DFT results

crystal, method, remark, nearest-neighbour distance to Mo at the preferred adsorption site [angstrom], elevation above the unadsorbed surface's outermost atom at the energetically lowest site [angstrom], Bader charge at the preferred adsorption site [e], size of the adatom's Hirshfeld spin moment at its lowest-energy binding site [Bohr magnetons]
a single Mo adatom on Mo(110) with Pd in a quarter of its top layer, r2SCAN+rVV10, the added element's arrangement is assumed, 2.32, 1.68, 0.02, 0.00
one cobalt atom adsorbed on the bare (001) face of β-phase Mo₂N, rev-vdW-DF2, -, 2.46, 0.94, -0.36, 1.39
isolated Ru adatom on a monolayer of Mo grown pseudomorphically on Ru(0001), r2SCAN+rVV10, the added element's arrangement is assumed, 2.41, 1.79, -0.54, 0.00